Calculated properties

| Compound | Symmetry | Case | Functional | Remark | Result |
|---|---|---|---|---|---|
| PbSnMg4O8 | F-43m | - | LDA | - | effective mass of electrons 0.23 m0 |
| AlGa2As3 | Imm2 | (100) facet, 4.1 Å film | rSCAN | doubtful: it includes the strain energy of another functional's geometry | surface energy σ 0.60 J/m2 |
| CdHgS2 | - | (11-20) film, about 8 Å thick | rSCAN | - | electron affinity χ 4.50 eV |
| In2CTe | R3m | - | PBEsol | - | volume per atom 24.2 Å³ per atom |
| L12 AuAg3 | - | - | PBE | - | lattice parameter a 4.144 Å; mass density 12.15 g/cm³; average nearest-neighbor distance 2.930 Å; minimum distance between any two atoms 2.930 Å |
| CuAu-type BiNa | - | - | PBE | doubtful | density of states within about 0.4 eV of the Fermi energy 0.399 states/eV per atom |
| LaLi4Rb | P6/mmm | - | PET-OMat-S (machine-learned potential) | - | Hill-averaged shear modulus GH 5.51 GPa; E_VRH 13.69 GPa; elastic modulus C11 19.59 GPa; elastic modulus C12 6.90 GPa; elastic modulus C13 3.86 GPa; elastic modulus C33 13.54 GPa |
| SnNa3 | I4/mmm | - | r2SCAN+SOC | - | density of states within about 0.2 eV of the Fermi energy 0.301 states/eV per atom; mean Fermi speed 7.264 10⁵ m/s |